Task: estimate the DFT (PBEsol) result for SrRhAs [P6_3/mmc].
Answer: ΔHf -0.79 eV per atom

Task: estimate the MACE-MPA-0 (machine-learned potential) result for Zr8Pt2AgAu [I4/mmm] (biaxial ε∥ = -2.4%, (100) plane).
Answer: strain energy per atom 14.65 meV per atom and average of the two in-plane principal stresses (tension taken as positive) -5.111 GPa

Q: What does GFN1-xTB (tight binding) give for AlB3P3As [Pm]?
A: The volume is 14.5 A^3/atom.

Q: What does HSE06 hybrid DFT give for K2SnMg2Te4 [C2/m]?
A: The computed direct gap Eg,dir is 1.779 eV.

Task: estimate the mBEEF result for Ga2Al2P3N [R3m].
Answer: ΔHf -0.53 eV per atom

Q: What does r2SCAN meta-GGA give for Cs2SrH4 [I4/mmm]?
A: The computed direct gap Eg,dir is 3.273 eV.

Task: estimate the rVV10 result for Ga2Se3 [Pnma] (on the lattice of Sb2Se3).
Answer: min. optical phonon freq. at Γ (imag. as negative) -50.34 cm⁻¹

Q: What does DD-r2SCANH give for LiI [P-3m1] (-1% uniaxial strain along [1-100])?
A: The computed E_gap is 6.70 eV.
Measurements on unstrained LiI (Fm-3m) find a band gap of 5.9 eV.

Q: What does SOGGA give for ZrCu2 [P2_1/m] (fixed ZrGe2 cell)?
A: The computed E_gap is 0.00 eV.

Q: What does DFT (PBEsol) give for SrPt2Hg3 [P6/mmm] ([0001]–[11-20] shear strain: +3.38%)?
A: The average nearest-neighbor distance ⟨dNN⟩ is 2.850 Å, the min. Hg–1NN distance is 2.731 Å and the longest Hg–neighbour distance in the first coordination sphere is 2.958 Å.

Task: estimate the HSE06 hybrid DFT result for CaMg2PAs [P3m1].
Answer: computed direct gap Eg,dir 2.807 eV, reciprocal of the direction-averaged inverse hole effective mass 0.323 mₑ, Hill shear modulus 42.08 GPa, Young's modulus (Voigt–Reuss–Hill average) 101.6 GPa, elastic stiffness coefficient c11 118.1 GPa and elastic stiffness coefficient c12 38.08 GPa

Q: What does DFT (PBEsol) give for WTaRh6 [P-6m2]?
A: The volume is 14.0 A^3/atom.

Q: What does r2SCAN+rVV10 give for Ti4ZrS5Se5 [P3m1]?
A: The ΔHf is -1.49 eV per atom.

Task: estimate the DFT (PBEsol) result for MoSiC2 [Pmn21] (remark: without LO-TO splitting).
Answer: highest optical phonon frequency at Γ 758 cm⁻¹

Task: estimate the HSE06 hybrid DFT result for MnAu5 [Cmmm] (remark: without LO-TO splitting).
Answer: highest optical phonon frequency at Γ 165 cm⁻¹

Q: What does HSE06 hybrid DFT give for AgSb [Fm-3m]?
A: The volume is 23.7 A^3/atom.

Task: estimate the PET-OMat-S (machine-learned potential) result for HfZr4Zn3 [P4/mmm].
Answer: bulk modulus K 102 GPa

Q: What does PET-OMat-S (machine-learned potential) give for TiCu2Al [Fm-3m] (+3% uniaxial strain along [110], other dimensions held)?
A: The min. optical phonon freq. at Γ (imag. as negative) is 123.1 cm⁻¹.

Q: What does SOGGA give for Cu3BiS4 [P-43m]?
A: The near-Fermi-level density of states (DOS, window half-width ≈ 0.2 eV) is 0.574 states/eV per atom, the Hill shear modulus is 14.24 GPa, the Young's modulus (Voigt–Reuss–Hill average) is 40.37 GPa, the elastic stiffness coefficient c11 is 99.57 GPa, the elastic stiffness coefficient c12 is 72.64 GPa and the elastic stiffness coefficient c44 is 14.78 GPa.

Task: estimate the SevenNet-0 (machine-learned potential) result for PdIrGe [P4/nmm].
Answer: volume 15.7 A^3/atom

Q: What does r2SCAN meta-GGA give for β-TeO3 (+3% [0001] uniaxial strain)?
A: The strain averaged over the two transverse directions is -1.253 %.

Task: estimate the SevenNet-0 (machine-learned potential) result for MnPt3Ga2 [P-3m1] (remark: not the ground state).
Answer: volume 15.3 A^3/atom

Task: estimate the r2SCAN+D3(BJ)-ATM result for Ta3MoGeP3 [Amm2].
Answer: volume 15.7 A^3/atom

Q: What does SevenNet-l3i5 (machine-learned potential) give for Mn2CoGa [F-43m] (under biaxial strain of +2.4% in the (111) plane, other dimensions fixed) (remark: without LO-TO splitting)?
A: The highest optical phonon frequency at Γ is 219 cm⁻¹.

Q: What does PET-MAD-S 1.6 (machine-learned potential) give for In2Ga3Al2Sb7 [R3m]?
A: The min. optical phonon freq. at Γ (imag. as negative) is 23.46 cm⁻¹, the mean phonon thermal conductivity κph at a temperature of 300 K is 12.13 W m⁻¹ K⁻¹, the lattice thermal conductivity perpendicular to the c axis at room temperature is 13.88 W m⁻¹ K⁻¹, the lattice thermal conductivity in the c direction at room temperature is 8.657 W m⁻¹ K⁻¹ and the average κL at room temperature (isotopically pure) is 12.27 W m⁻¹ K⁻¹.

Q: What does r2SCAN meta-GGA give for NbTi2InB [P4/mmm] (fixed HfTi2InB cell)?
A: The near-Fermi-level density of states (DOS, window half-width ≈ 0.2 eV) is 0.734 states/eV per atom, the isotropically averaged Drude plasma energy is 2.854 eV, the ωp (basal plane) is 2.527 eV, the Drude ħω_p (c-axis component) is 3.415 eV, the ρ0λ averaged over transport directions is 16.18 10⁻¹⁶ Ω m² and the ρλ figure of merit for basal-plane transport is 21.44 10⁻¹⁶ Ω m².

Task: estimate the DFT-LDA result for Ag2NiCu [P4/mmm].
Answer: volume 13.4 A^3/atom

Q: What does HSEsol give for Y2S2Se [Immm]?
A: The computed E_gap is 2.67 eV.

Task: estimate the evGW0@r2SCAN result for AgIn2AsS2 [I-4m2].
Answer: computed E_gap 0.62 eV

Q: What does r2SCAN meta-GGA give for Mg3SnSe4 [P4/mmm] (fixed Mg3SnS4 cell)?
A: The near-Fermi-level density of states (DOS, window half-width ≈ 0.2 eV) is 0.020 states/eV per atom.

Task: estimate the M05-2X result for Sb3AlSe2S2Te2 [Cm].
Answer: computed direct gap Eg,dir 3.297 eV

Task: estimate the PET-OMat-S (machine-learned potential) result for NaLiBe2As2 [P-3m1].
Answer: ΔHf -0.43 eV per atom